DFT results

Crystal, Symmetry, Theory, Lowest zone-center optical phonon frequency (negative if imaginary) [cm⁻¹]
Ge2Hf2Ru, P4/mbm, DFT-PBEsol, -52.76
CaNi3Sb2, C2/m, PET-OMat-S (machine-learned potential), 46.51
Al2MgPt5, I4/mmm, MACE-MPA-0 (machine-learned potential), 65.91
Al2In3P4Sb, R3m, PET-OMAD-S (machine-learned potential), 37.55
Au4LaMg2Zn, R-3m, DFT-PBEsol, 44.09
CaMg2Cu2, I4/mmm, PET-MAD-S 1.6 (machine-learned potential), 118.5
SrCa2MgAu4, R-3m, DFT-PBEsol, 30.60
Cd2HgSSe2, P3m1, DFT (LDA), 24.58
Ta4W5, I4/mmm, DFT-PBEsol, 110.8
Ga6SeTe5, Cm, MACE-MPA-0+D3(BJ) (machine-learned potential), 37.98
La4CuZn, P4/mmm, DFT-PBEsol, 35.80
TaNi4P2, P42/mnm, DFT-PBEsol, 94.27